Simulation summary

first transition state for cleavage of the In–P bond in the InP cluster model In(OH)₂(H₂O)-PH₂ by OH⁻ in aqueous solution, 3 further explicit waters, etchant at 1 mol/L, hydrolysis; at this point: In-P breaks by ωB97M-V/SMD//B3LYP-D4 -> In-P Wiberg bond order (bond to the leaving group) 0.17, intrinsic atomic orbital charge on the central In 1.52 e, intrinsic atomic orbital charge on the leaving P -0.65 e